Computed values

SnF4(001), reaction Sn(NMe2)3* + F* + HNMe2(g) → Sn(NMe2)4* + HF(g) at a top Sn atom (originally bonded to 6 F), 1.65 nm² cell by RPBE//r²SCAN+rVV10 (remark: not checked against measurements; a state may be metastable) → reaction energy of the ligand's uptake 1.18 eV
amorphous In-Ga oxide (In:Ga = 1:5), Ga atom (neighbours O at 1.87, 1.88, 1.89 and 2.05 Å; H at 1.74 Å; nearest metal In at 3.02 Å; 1.74 Å from the defect) at an O vacancy holding two H (charge 0; as two H on metals; the missing O was bonded to 1 In and 2 Ga; nearest metals Ga at 2.0 Å, In at 2.0 Å, Ga at 2.4 Å, Ga at 3.0 Å and Ga at 3.2 Å) by r2SCAN (remark: not checked against measurements; a learned potential made the glass; with the core hole its sign may differ) → initial-state Ga 1s binding-energy shift (relative to its element's mean in the defect-free film) 0.01 eV, initial-state Ga 1s binding-energy shift (relative to the same atom without the defect) 0.24 eV
orthorhombic Hf0.5Zr0.5O2 between TiN(111) electrodes with 5.6 more O per nm², Hf atom (bonded to 6 O at 2.05 to 2.40 Å and 1 N at 2.09 Å; 2.1 Å from the defect's centre; 2.8 Å into the orthorhombic Hf0.5Zr0.5O2 from the electrode's outer plane that the polarization points towards) at an O vacancy (1.5 Å outside the electrode's outer plane that the polarization points towards) in a stack by PBEsol ΔSCF on r²SCAN geometries (remark: atoms' shifts narrowly missed their lab check; one small model of the interface; the oxide has a head-to-head domain wall; includes a wider rearrangement of the stack; atoms move off their sites; a final state screened by an electron from the metal, up to 1 eV under the poorly screened one; the oxide's binding energies are probably too high) → difference of the Hf 4f binding energy from that of gaseous HfF4 (the solid's counted from the Fermi level, and the gas's from the vacuum level) -8.64 eV
SiHCl2 on Co/Si-terminated CoSi(100) + 0.6 iPr-dad/nm² precoverage, 1.56 nm² cell, iPr-dad: 1,4-diisopropyl-1,4-diazabutadiene by rev-vdW-DF2 (remark: this method missed its lab check on clean surfaces) → formation energy (against HCl(g), SiH4(g) and H2(g)) -3.25 eV